the gas-phase oxidative addition RhCl(CO) + CH4 → RhH(CH3)Cl(CO) by PW6B95-D3(BJ)//ωB97X-D3(BJ) (remark: the same calculation in ωB97M-V missed its lab check on activation energies) -> 298 K activation enthalpy for the singlet channel measured from the separated-reactant asymptote 7.0 kJ mol⁻¹
rock-salt AlN co-doped with 25 at.% Zn and 25 at.% Zr (cation basis), stress-free, Al24Zn12Zr12N48 SQS supercell, one configuration by HSE06 on r2SCAN+rVV10 geometries (remark: this method missed its lab check) -> calculated VBM–CBM gap (counting any defect levels) 2.41 eV
gaseous CBr2I2, name: dibromodiiodomethane by binary-encounter-Bethe (BEB) theory on Hartree-Fock orbitals with an ωB97M-V threshold (remark: not checked against measurements) -> total electron ionization cross section at 70 eV 19.3 Å², total electron ionization cross section at 100 eV 17.9 Å², total electron ionization cross section at 200 eV 13.2 Å², total electron ionization cross section at 500 eV 7.34 Å², total electron ionization cross section at 1000 eV 4.35 Å²
amorphous In-Ga-Zn oxide (In:Ga:Zn = 2:1:1), O atom (bonded to 2 In, 1 Ga and 1 Zn; 3.82 Å from the defect) at an O vacancy holding two H (charge 0; as two H on metals; the missing O was bonded to 4 In; nearest metals In at 1.9 Å, In at 2.4 Å, In at 2.6 Å, In at 3.5 Å and In at 3.6 Å) by DFT-r2SCAN (remark: not checked against measurements; a learned potential made the glass; includes a lasting rearrangement of the glass; with the core hole its sign may differ) -> initial-state chemical shift of the O 1s binding energy from its mean in the defect-free film -0.03 eV, ΔEB(O 1s, initial state) with respect to the same site in the defect-free cell 0.01 eV
Mn-doped polar orthorhombic ZrO2 (Pca2₁) with Mn on 6.25% of cation sites and charge-compensating vacancies on 3.12% of O sites, zero external stress, single Zr30Mn2O62 SQS cell, concerted ferroelectric switching by O migration across the cation layers via Pbcm by DFT-r2SCAN (remark: the same calculation in r2SCAN+rVV10 missed its lab check; real films switch at far lower fields) -> forward intrinsic coercive field (maximum-slope estimate from the switching path) 14.6 MV/cm, theoretical intrinsic coercivity from the steepest slope of the polarization-reversal path, backward 14.6 MV/cm
α-quartz SiO2 [P3221], vacancy of Si next to interstitial H, charge +1, spin 1, about C1 symmetry, nucleus: Si with 4 O at 1.57 to 1.80 Å, part of the defect, 3.48 Å from the atom with the most spin by r2SCAN on HSE06 geometries -> integrated spin magnetization in the atom's Voronoi volume 0.001 electrons
WC [P-6m2], unsupported (11-20) film with a thickness of 1.17 nm, made, 8-layer slab at 300 K, current in the [0001] direction, from site projections within atomic spheres by DFT-r2SCAN (remark: magnetic here, unlike the bulk, perhaps spuriously; functionals differ widely on its moments) -> proportion of the total ballistic conductance G_bal on the W and C atoms of plane 1 from the top 23.2 %, proportion of the total ballistic conductance G_bal on the W and C atoms of plane 2 from the top 13.0 %, proportion of the total ballistic conductance G_bal on the W and C atoms of plane 3 from the top 9.1 %, proportion of the total ballistic conductance G_bal on the W and C atoms of plane 4 from the top 4.7 %
Si–Ge bond cleavage in SiH2(OH)-Ge(SiH3)3 (a cluster model of SiGe) by F⁻ in aqueous solution, microsolvated by 3 extra waters, 1 mol/L etchant, associative route by ωB97M-V/SMD//B3LYP-D4 (remark: this method missed its lab check) -> relative electronic energy of the product complex (separated reactants set to zero) -104.0 kJ mol⁻¹
amorphous In-Zn oxide (In:Zn = 1:1), nearest metal to an H on metal at an O vacancy holding two H (charge 0) by HSE06 ΔSCF on r2SCAN geometries (remark: not checked against measurements; a learned potential made the glass; most sites include a lasting rearrangement of the glass) -> In 3d ⟨ΔEb⟩ over 5 In sites (zero at the mean In binding energy of the film without defects) 0.02 eV, minimum In 3d core-level shift (CLS) across 5 In sites, referenced to the mean In binding energy in the defect-free film -0.11 eV, In 3d chemical shift with respect to the average In 3d binding energy in the defect-free film, highest of 5 sites where that atom is indium 0.18 eV, site-to-site variation (1σ) in the In 3d core-level shift across the 5 sites where the atom in question is In 0.11 eV
amorphous InGaZnO_x (In/Ga/Zn molar ratio 3/1/2), O atom (bonded to 2 In, 1 Ga and 1 Zn; 3.37 Å from the defect) at an O vacancy holding one H (charge +1; as H on metal; the missing O was bonded to 4 In; nearest metals In at 2.1 Å, In at 2.3 Å, In at 2.3 Å, In at 2.5 Å and Ga at 3.5 Å) by DFT-r2SCAN (remark: not checked against measurements; a learned potential made the glass; without the cell's charged background, about 0.2 eV higher per unit of positive charge; with the core hole its sign may differ) -> initial-state chemical shift of the O 1s binding energy from its mean in the defect-free film 0.80 eV, ΔEB(O 1s, initial state) with respect to the same site in the defect-free cell 0.13 eV
aqueous reaction in which H2O2 oxidizes the germanium cluster model GeH(GeH3)2-H at its Ge–H bond, no further explicit waters, etchant at 1 mol/L, one-step oxidation by ωB97M-V/SMD//B3LYP-D4 (remark: this method missed its lab check; a closed shell was kept, though an open one is lower; B3LYP-D4 and ωB97M-V disagree, so the saddle may be misplaced; probably too high, as this functional overestimates saddles with a long O-O bond; ωB97M-V's barriers for Ge and SiGe are far above those from measured etch rates) -> Gibbs free energy barrier at 25 °C (largest rise from the reactants or any preceding minimum) 162.6 kJ mol⁻¹, log10 of the per-bond transition state theory rate in s⁻¹ at 25 °C in 1 M etchant -15.7, log10 of the bimolecular Eyring rate constant per bond (L mol⁻¹ s⁻¹, 25 °C, dilute limit) -15.7
InGaZnO4 [P2/m], Zn on Ga's site next to interstitial H, Ga and Zn ordered in rows, charge +1, spin 1/2, about C1 symmetry, nucleus: O with 1 Zn at 1.97 Å and 3 In at 2.17 to 2.19 Å, 2.88 Å from the atom with the most spin by r2SCAN on HSE06 geometries (remark: in a test radical the isotropic part was over 25% off the all-electron value) -> ¹⁷O isotropic hyperfine coupling constant -10.2 MHz, anisotropic ¹⁷O hyperfine coupling constant b (A∥ = a + 2b) -12.1 MHz
ZrC [Fm-3m], decohesion between adjacent (211) planes, a cut that shares one atomic plane's atoms between the two sides, with C outermost on one side and Zr on the other by r2SCAN+rVV10 on r2SCAN geometries (remark: not checked against measurements; may depend on the slab's thickness; a molecule has left the face, so the crystal has begun to decompose; r2SCAN probably overstates the clean faces' magnetism) -> relaxed W_sep (1×1 cell, total for the two surfaces) 6.15 J/m²
gas-phase dissociation GeH2(NCMe) → GeH(NCMe) + H, NCMe: acetonitrile by r2SCAN-D4//ωB97X-D3(BJ) (remark: not checked against measurements) -> 0 K bond dissociation energy 2.79 eV
F adatom on the Ir(111) surface with an initial F areal density of 13.6 nm⁻², 1.03 nm² surface supercell by rev-vdW-DF2 (remark: this method missed its lab check on clean surfaces) -> adsorption energy (negative values indicate binding) -3.57 eV, ΔE_ads relative to the clean surface (positive = weaker adsorption) 0.07 eV
Si2ON2 [Cmc21], Mn on Si's site, in the growth that favours it most, with chemical potentials relative to the elements of -0.56 eV for Mn and -1.69 eV for Si by r2SCAN with HSE06 band edges (remark: not checked against measurements) -> formation energy (charge +1, Fermi level at VBM) 1.46 eV, formation energy (charge 0, Fermi level at VBM) 3.03 eV, formation energy (charge -1, Fermi level at VBM) 5.71 eV, formation energy (charge -2, Fermi level at VBM) 9.86 eV, formation energy with the Fermi level at midgap 2.40 eV